First-principles data

[r2SCAN+rVV10] ordered Ge1.5Si0.5Te3 (R3, No. 146): E_form = -0.04 eV per atom
[strained cells' stresses (r2SCAN+rVV10)] BaSrMgP2 (Cmc21, No. 36): AMSET input longitudinal modulus = 76 GPa